{"formula": "VMn2Sn", "sg": "Fm-3m, no. 225", "xc": "DFT (PBEsol)", "remark": "doubtful", "bulk modulus K [GPa]": 213}